Computed values

Q: What does PBE give for CsRbI₂ (R3̄m, no. 166)?
A: The magnetic moment is 0.00 μB per atom.

Task: estimate the PBE result for Rb₂NaAlAs₂ (Ibam, no. 72).
Answer: magnetic moment 0.00 μB per atom

Q: What does r²SCAN+rVV10 give for Na₂OsTaO₆ (P2₁/c, no. 14)?
A: The magnetic moment is 0.00 μB per atom.

Task: estimate the r2SCAN result for Y₂Ni₃Rh (R3̄m, no. 166).
Answer: magnetic moment 0.00 μB per atom

Task: estimate the PBE result for TiAl₈ (I4/mmm, no. 139).
Answer: magnetic moment 0.00 μB per atom

Q: What does r2SCAN give for BaCoMnOSe₂ (P2₁/m, no. 11)?
A: The magnetic moment is 0.00 μB per atom.

Task: estimate the r²SCAN+rVV10 result for KHoS₂ (R3̄m, no. 166) (remark: 4f moments left out).
Answer: magnetic moment 0.00 μB per atom

Q: What does r2SCAN give for Na₂B₄O₇ (C2, no. 5)?
A: The magnetic moment is 0.00 μB per atom.

Q: What does r2SCAN give for La₃Re₂N₇ (Cmmm, no. 65)?
A: The magnetic moment is 0.00 μB per atom.

Task: estimate the r²SCAN+U result for CoAsO₄ (P3₁21, no. 152).
Answer: magnetic moment 0.00 μB per atom

Task: estimate the r2SCAN result for K3Nb3O6(BO3)2 (P31m).
Answer: magnetic moment 0.00 μB per atom

Q: What does r²SCAN+rVV10 give for Ga₂SbAs (Pmc2₁, no. 26)?
A: The magnetic moment is 0.00 μB per atom.

Task: estimate the PBE result for Tc₂FeSi (Fm3̄m, no. 225).
Answer: magnetic moment 0.00 μB per atom

Q: What does PBE give for Ti₄Ni₉Ga₃ (Pm3̄m, no. 221)?
A: The magnetic moment is 0.00 μB per atom.

Task: estimate the r²SCAN+rVV10 result for AsTeI (C2/m).
Answer: magnetic moment 0.00 μB per atom

Q: What does HSE06 give for LaB3O6 (P21)?
A: The magnetic moment is 0.00 μB per atom.